Computed values

When Co3 Fe1 Ga1 Ge1 Ti2 in P3m1, no. 156 is calculated with DFT-r2SCAN, the net magnetization is 0.00 Bohr magnetons per atom.
When As12 H14 Mn13 O38 in P-1, no. 2 is calculated with r2SCAN+U+rVV10 (remark: the magnetic order is undecided), the net magnetization is 0.06 Bohr magnetons per atom.
We ran r2SCANh on Ba39 Bi16 O16 Tc1 in I4/mmm, no. 139 (remark: the magnetic order is undecided) and found that its net magnetization is 0.07 Bohr magnetons per atom.
When Tc2 Ti1 V2 in P4/mmm, no. 123 is calculated with DFT-r2SCAN, the net magnetization is 0.00 Bohr magnetons per atom.
When Ge7 Ru13 Ti8 in P4/nmm, no. 129 is calculated with DFT-r2SCAN (remark: the magnetic order is undecided), the net magnetization is 0.00 Bohr magnetons per atom.
We ran DFT-r2SCAN on C33 Si31 in P-43m, no. 215 and found that its net magnetization is 0.00 Bohr magnetons per atom.
When Be1 Fe2 in I4/mcm, no. 140 is calculated with DFT-r2SCAN, the net magnetization is 1.64 Bohr magnetons per atom.
When Cu2 Se3 in C2, no. 5 is calculated with r2SCAN+rVV10, the net magnetization is 0.00 Bohr magnetons per atom.